## Ge₄NiRuY₂ (No. 38)
r2SCAN results
near-Fermi-level density of states (DOS, window half-width ≈ 0.2 eV): 0.466 states/eV per atom
Voigt–Reuss–Hill shear modulus: 27.95 GPa
Young's modulus E in the Hill approximation: 77.30 GPa
polycrystalline Poisson's ratio ν (Hill average): 0.383
longitudinal wave speed c_L in a polycrystal: 4.558 km/s
aggregate shear-wave velocity V_S: 1.988 km/s

## ordered NbMo₀.₅W₀.₅Se₄ (No. 6), +2% biaxial strain in the (001) plane, other dimensions held
r²SCAN+D3(BJ) results
total energy per atom referenced to zero strain: 11.20 meV per atom
direction-averaged in-plane stress σ_ip (positive for tension): 4.170 GPa

## Ti2Ir2CoCuAl2 (P-4m2), spins parallel
LDA results
near-Fermi-level density of states (DOS, window half-width ≈ 0.4 eV): 0.632 states/eV per atom
spin polarisation near the Fermi level: 9.76 %
highest spin moment of any atom: 0.843 μB

## C54 Al₂Ru, +1.2% uniaxial strain along [010]
HSE06 results
average volume per atom: 14 Å^3/atom

## CdF₄Pb (No. 123), at 20 GPa
PBEsol results
calculated minimum direct energy gap: 3.833 eV

## FeRuPt4Ni4 (P4mm), +1.5% biaxial strain in the (110) plane
PBEsol results
near-Fermi-level density of states (DOS, window half-width ≈ 0.2 eV): 1.383 states/eV per atom
spin polarisation near the Fermi level: -38.09 %
highest spin moment of any atom: 2.822 μB
total energy per atom referenced to zero strain: 5.747 meV per atom
direction-averaged in-plane stress σ_ip (positive for tension): 4.692 GPa

## Cd2Zn3S3Se2 (R3m), +0.8% uniaxial strain along [0001]
PBE0 results
calculated minimum direct energy gap: 2.925 eV

## Cu₃Se₂ (No. 155), +2.4% biaxial strain in the (0001) plane
OFR2 results
calculated bandgap energy: 0.0 eV

## Cu₂In₂NiRhZr₂ (No. 115)
r²SCAN+rVV10 results
average volume per atom: 16 Å^3/atom

## BrCsI (No. 8)
r2SCAN results
remark: doubtful
electron effective mass: 1.23 m₀

## C₁₂H₁₄N₄O₆Cd (No. 2)
r2SCAN results
calculated bandgap energy: 2.8 eV

## half-Heusler GePtTi, -1.2% biaxial strain in the (110) plane
HSE06 results
ρ_calc: 10.20 g/cc
average nearest-neighbor distance: 2.545 Å
minimum distance from Ge to its nearest neighbors: 2.546 Å
longest Ge–X distance (X = first-shell neighbor): 2.565 Å
out-of-plane strain ε_⊥ for the (110) orientation: 0.990 %